First-principles data

Crystal  Space group  Method  Result
Sr3GaTi2O9  P-3m1  r²SCAN  magnitude of e²qQ/h at the Ti site 0.635 MHz; Ti NQR frequency ν_NQR (highest line) 0.136 MHz
YZn4  I4/mmm  r²SCAN  formation energy -0.36 eV per atom
Pd4Pt3Au2  C2/m  r²SCAN  4d-projected local density of states at the Fermi level per eV per palladium atom 1.32; 5d-projected local density of states at the Fermi level per eV per platinum atom 1.50; 5d-projected local density of states at the Fermi level per eV per gold atom 0.26
ZnIn7  Fm-3m  r²SCAN  absorption cross section per particle volume (C_abs/V) for a small sphere immersed in water, 400 to 700 nm 3.1 μm²/μm³; absorption cross section per particle volume (C_abs/V) for a small sphere immersed in water, 700 to 1350 nm 0.96 μm²/μm³
Na2CS3  C2/c  HSE06  calculated smallest valence-to-conduction band separation at the same k-point 2.64 eV; calculated energy gap including spin-orbit interaction 2.21 eV
ScMoB4  Immm  r²SCAN  magnitude of e²qQ/h at the Mo site 2.90 MHz; Mo NQR frequency ν_NQR (highest line) 0.814 MHz; EFG Vzz (B) 0.57 ×10²¹ V/m²; B-site field-gradient asymmetry parameter 0.97; magnitude of e²qQ/h at the B site 0.562 MHz; B NQR frequency ν_NQR (highest line) 0.322 MHz
SrCaPdO3  Imm2  r²SCAN  magnitude of e²qQ/h at the Ca site 1.72 MHz; Ca NQR frequency ν_NQR (highest line) 0.343 MHz
Sc2MnIr3  P6_3/mmc  r²SCAN  average Bader volume per Sc atom 10.7 Å3; average Bader volume per Mn atom 11.5 Å3; average Bader volume per Ir atom 21.6 Å3
CaNi2As2  P-3m1  r²SCAN  magnitude of e²qQ/h at the Ni site 17.9 MHz; Ni NQR frequency ν_NQR (highest line) 8.96 MHz; EFG Vzz (As) -3.34 ×10²¹ V/m²; As-site field-gradient asymmetry parameter 0.00; magnitude of e²qQ/h at the As site 25.2 MHz; As NQR frequency ν_NQR (highest line) 12.6 MHz
C17H14Cl2N2O2  P-1  r2SCAN+rVV10  energy above the ground-state hull 284 meV atom⁻¹; cohesive energy of the solid 5.05 eV per atom; crystal density 1.60 g/cc
La5Nb2O12  C2/m  r²SCAN  EFG Vzz (Nb) -7.97 ×10²¹ V/m²; Nb-site field-gradient asymmetry parameter 0.29; magnitude of e²qQ/h at the Nb site 61.7 MHz; Nb NQR frequency ν_NQR (highest line) 10.2 MHz
In2VBr4  Pbam  r2SCAN+U+rVV10  calculated VBM–CBM gap 0.94 eV
KGdAu2Sb2  P-3m1  r2SCAN+rVV10  minimum Au–Sb interatomic distance 2.70 Å; minimum Gd–Au interatomic distance 3.14 Å; minimum K–Sb interatomic distance 3.59 Å
Mn3Sb4(N2H4)2(OH)2S8  P-1  r2SCAN+rVV10  shear modulus 15.2 GPa; E 39.1 GPa; Poisson's ratio 0.29; crystal density 3.65 g/cc; bulk modulus (K) 29.0 GPa; AU 1.4
C18H14Cl2N2Pt  C2/c  r2SCAN+rVV10  calculated smallest valence-to-conduction band separation at the same k-point 2.20 eV; calculated energy gap including spin-orbit interaction 2.01 eV
HgCoPu2O8  Cmmm  r2SCAN+U  EFG Vzz (Co) 9.62 ×10²¹ V/m²; Co-site field-gradient asymmetry parameter 0.44; magnitude of e²qQ/h at the Co site 97.7 MHz; Co NQR frequency ν_NQR (highest line) 20.5 MHz